Calculations on the reaction RuCp2 → C10H9Ru* + H* (by C-H scission; RuCp2 = bis(cyclopentadienyl)ruthenium) on native copper oxide modeled as Cu₂O(100) with 5.6 bridging OH nm⁻² (1.43 nm² cell) with r2SCAN+rVV10 (remark: not checked against measurements) yield an energy of the adsorbed products relative to the separated reactants, with surface annealing of -0.98 eV. Calculations on an O atom (neighbours Ga at 1.84 Å (which has 4 O), Ga at 1.88 Å (4 O), Ga at 1.90 Å (5 O); 2.46 Å from the defect) at interstitial H (charge -1; as H on metal; nearest metals Ga at 1.6 Å, Ga at 2.1 Å, Ga at 3.0 Å, Ga at 3.1 Å and Zn at 3.3 Å) in amorphous Ga-Zn-O with Ga:Zn = 5:1 with HSE06 on r2SCAN geometries (remark: such values missed their lab check; a learned potential made the glass; usually not the lowest form at this charge; includes a lasting rearrangement of the glass) yield a ¹⁷O QCC (C_Q) of 5.91 MHz and an EFG asymmetry parameter η of 0.32. With rev-vdW-DF2, we obtain for HCl adsorbed on Mo(110), with half a layer of O in threefold hollows (2×1) (coverage 0.89 per nm², reacted: split into Cl (on Mo) and H (on Mo), 1 Cl-H bond opened) (remark: not checked against measurements; other products may be lower) an energy change on reactive adsorption of the gas-phase molecule (negative if exothermic) of -1.91 eV. Calculations on a free pair of neutral zinc and palladium atoms (lowest electronic state found, positive if the Pd end is positive) with scalar-relativistic r2SCAN yield a dipole moment μ at an interatomic distance of 0.3 Å of -0.68 D, a dipole moment μ at an interatomic distance of 0.35 Å of -0.37 D, a dipole moment μ at an interatomic distance of 0.4 Å of 0.30 D, a dipole moment μ at an interatomic distance of 0.45 Å of 1.76 D, a dipole moment μ at an interatomic distance of 0.5 Å of -1.26 D and a dipole moment μ at an interatomic distance of 0.6 Å of -0.29 D.